| compound | space group | case | method | remark | result |
|---|---|---|---|---|---|
| RuOsTe<sub>4</sub> | P2/m | neutral missing Ru atom, simulation box of 24 atoms | DFT (r2SCAN) | - | mean radial shift ⟨Δr⟩ of the defect's first neighbours (negative if inward) 0.019 Å; largest atomic shift in the host crystal 0.059 Å |
| Ag<sub>2</sub>CdGeTe<sub>4</sub> | I-4 | - | r2SCAN+D3(BJ) | doubtful: it includes the strain energy of another functional's geometry | E<sub>f</sub> -0.17 eV atom⁻¹ |
| CaSb<sub>2</sub> | Fddd | - | DFT-PBEsol | doubtful | near-Fermi-level density of states (DOS, window half-width ≈ 0.4 eV) 0.320 states/eV per atom |
| Ba<sub>4</sub>PdAu (001) surface | C2/c | 12.7 Å slab | r2SCAN+rVV10 | - | electron work function 2.44 eV |
| ordered In<sub>0.875</sub>Al<sub>0.125</sub>Sb | P1 | Mg at the In position (site 7 of 7), sublattice concentration 1/14 | SevenNet-0+D3(BJ) (machine-learned potential) | - | substitution energy -0.47 eV |
| PdNiP | P4/nmm | (100) surface, 14.3 Å film | DFT (r2SCAN) | - | surface energy per unit area 0.89 J/m2 |
| LaYS<sub>2</sub> | R-3m | - | DFT (r2SCAN) | - | near-Fermi-level density of states (DOS, window half-width ≈ 0.2 eV) 0.496 states/eV per atom; average Fermi velocity 6.442 10⁵ m/s |
| MgZn<sub>3</sub>Cd<sub>2</sub>S<sub>2</sub>Se<sub>4</sub> | Cm | - | hybrid DFT (HSE06) | - | mean Zn–neighbor distance (4 nearest neighbors) 2.450 Å; mean Cd–neighbor distance (4 nearest neighbors) 2.615 Å |
| chalcostibite CuSbS<sub>2</sub> | Pnma | Ti at the Cu position, sublattice concentration 1/8 | DFT (LDA) | doubtful: it includes the strain energy of another functional's geometry | substitution energy -0.91 eV |
| ScIn3GaN5 | Imm2 | (100) surface, 5.2 Å film | HISS | doubtful: it includes the strain energy of another functional's geometry | surface energy per unit area 1.73 J/m2 |
| In<sub>5</sub>NP<sub>2</sub>As<sub>2</sub> (010) surface | Cm | 4.1 Å slab | hybrid DFT (HSE06) | - | electron affinity 3.40 eV |
| SrMnF<sub>5</sub> | C2/c | Co at the Mn position, sublattice concentration 1/4 | CAM-B3LYP | not the ground state; doubtful | calculated largest energy gap near the Fermi level 6.029 eV |